Calculated properties

Compound	Space group	Case	Theory	Remark	Result
α-alumina	R-3c	iron substitutional on aluminum (FeAl), charge +1, spin 1, about C1 symmetry, nucleus: Al with 6 O at 1.84 to 1.99 Å, 2.81 Å from the atom with the most spin	DD-PBE0 on HSE06 geometries	-	quadrupole coupling eQVzz/h of ²⁷Al -2.12 MHz; net spin on the atom (in its Voronoi cell) 0.002 electrons
gas-phase NbBr₅ + SiCl₃ abstraction product complex before separation into NbBr₄ and SiBrCl₃	-	spin multiplicity 2	ωB97M-V//ωB97X-D3(BJ)	not checked against measurements	enthalpy at 298 K relative to the separated reactants -191.0 kJ/mol
stack of monoclinic HfO2(010) between Mo(110) electrodes with 5.6 more O per nm²	-	at interface 2	r²SCAN	one small model of the interface; the same calculation in HSE06 failed its lab check	electron barrier from the Fermi level to the oxide's CBM 1.21 eV
tantalum disilicide	P6₂22	Pd substituting for Ta at the (0001) stacking fault, 1/6[2-1-10] translation across the fault plane	RPBE on r2SCAN geometries	not checked against measurements	segregation energy (on the site nearest the fault plane, negative if bound) 0.269 eV; segregation energy (on the lowest site near the fault, negative if bound) -0.334 eV